Crystal; Case; Theory; Remark; Result
scission of surface-bound Al(CH3)2 into surface-bound Al(CH3) and CH3 on Mo(111); -; r2SCAN+rVV10//rev-vdW-DF2; the same calculation in rev-vdW-DF2 missed its lab check; reaction barrier measured from the adsorbed reactant 0.36 eV
reaction CHC* → CH* + C* on Ru(0001) precovered with 3.9 CO per nm²; slab area 1.02 × 10⁻¹⁴ cm² per cell; optB88-vdW//rev-vdW-DF2; the same calculation in rev-vdW-DF2 missed its lab check on clean surfaces' barriers; "reaction barrier measured from the adsorbed reactant 1.04 eV; reverse activation barrier from the separately adsorbed products 1.22 eV; transition-state destabilization relative to the clean surface, both energies referenced to the gas (positive = less stable) 0.12 eV"